DFT results

[G₀W₀@r2SCAN] In2SiSe (space group I-42d), start: r²SCAN, carriers: electrons: electron mass by G0W0, in the lightest direction = 0.07 mₑ, electron mass by G0W0, in the heaviest direction = 0.08 mₑ, assured density-of-states mass of the electrons by G0W0 = 0.07 mₑ, complexity factor of the electrons by G0W0 = 0.9, assured complexity factor of the electrons by G0W0 = 0.9
[G₀W₀@r2SCAN] ZnGe2Se (space group Pmn21): electron mass by G0W0, in the lightest direction = 0.12 mₑ, electron mass by G0W0, in the heaviest direction = 0.15 mₑ
[G₀W₀@r2SCAN] c-zirconium(IV) nitride, start: r²SCAN, carriers: electrons: electron mass by G0W0, in the lightest direction = 0.43 mₑ, electron mass by G0W0, in the heaviest direction = 0.43 mₑ, assured density-of-states mass of the electrons by G0W0 = 0.68 mₑ, complexity factor of the electrons by G0W0 = 1.9, assured complexity factor of the electrons by G0W0 = 1.9
[G₀W₀@r2SCAN] YWB4 (space group Pbam), start: r²SCAN, carriers: electrons: electron mass by G0W0, in the lightest direction = 0.44 mₑ, electron mass by G0W0, in the heaviest direction = 0.58 mₑ, assured density-of-states mass of the electrons by G0W0 = 1.52 mₑ, complexity factor of the electrons by G0W0 = 5, assured complexity factor of the electrons by G0W0 = 5
[G₀W₀@HSE06] Ba2BiAlO6 (space group Fm-3m), start: HSE06, carriers: electrons: electron mass by G0W0, in the lightest direction = 0.21 mₑ, electron mass by G0W0, in the heaviest direction = 0.21 mₑ, assured density-of-states mass of the electrons by G0W0 = 0.20 mₑ, complexity factor of the electrons by G0W0 = 1, assured complexity factor of the electrons by G0W0 = 1
[G₀W₀@r2SCAN] Li5B3C11F2 (space group P3), start: r²SCAN, carriers: electrons: electron mass by G0W0, in the lightest direction = 0.12 mₑ, electron mass by G0W0, in the heaviest direction = 40.01 mₑ, assured density-of-states mass of the electrons by G0W0 = 0.78 mₑ, complexity factor of the electrons by G0W0 = 12.3, assured complexity factor of the electrons by G0W0 = 9.5
[G₀W₀@r2SCAN] Cd2GaF7 (space group Pnma), start: r²SCAN, carriers: electrons: electron mass by G0W0, in the lightest direction = 0.42 mₑ, electron mass by G0W0, in the heaviest direction = 0.43 mₑ, assured density-of-states mass of the electrons by G0W0 = 0.42 mₑ, complexity factor of the electrons by G0W0 = 1, assured complexity factor of the electrons by G0W0 = 1
[G₀W₀@r2SCAN] Hg2GeTe4 (space group Pc), start: r²SCAN, carriers: electrons: electron mass by G0W0, in the lightest direction = 0.08 mₑ, electron mass by G0W0, in the heaviest direction = 0.10 mₑ, assured density-of-states mass of the electrons by G0W0 = 0.08 mₑ, complexity factor of the electrons by G0W0 = 0.9, assured complexity factor of the electrons by G0W0 = 0.9
[G₀W₀@r2SCAN] PtSiS (space group R3), start: r²SCAN, carriers: electrons: electron mass by G0W0, in the lightest direction = 0.59 mₑ, electron mass by G0W0, in the heaviest direction = 0.72 mₑ, assured density-of-states mass of the electrons by G0W0 = 1.36 mₑ, complexity factor of the electrons by G0W0 = 3, assured complexity factor of the electrons by G0W0 = 3
[G₀W₀@r2SCAN] thallium indium diselenide (space group R3m), start: r²SCAN, carriers: electrons: electron mass by G0W0, in the lightest direction = 0.20 mₑ, electron mass by G0W0, in the heaviest direction = 0.33 mₑ, assured density-of-states mass of the electrons by G0W0 = 0.56 mₑ, complexity factor of the electrons by G0W0 = 4.8, assured complexity factor of the electrons by G0W0 = 3.2
[G₀W₀@r2SCAN] Na4CdP2 (space group C2), start: r²SCAN, carriers: electrons: electron mass by G0W0, in the lightest direction = 0.13 mₑ, electron mass by G0W0, in the heaviest direction = 0.18 mₑ, assured density-of-states mass of the electrons by G0W0 = 0.15 mₑ, complexity factor of the electrons by G0W0 = 0.9, assured complexity factor of the electrons by G0W0 = 0.9
[G₀W₀@r2SCAN] NaSc2AsS2 (space group R3m), start: r²SCAN, carriers: electrons: electron mass by G0W0, in the lightest direction = 0.39 mₑ, electron mass by G0W0, in the heaviest direction = 3.33 mₑ, assured density-of-states mass of the electrons by G0W0 = 2.04 mₑ, complexity factor of the electrons by G0W0 = 7.1, assured complexity factor of the electrons by G0W0 = 7.1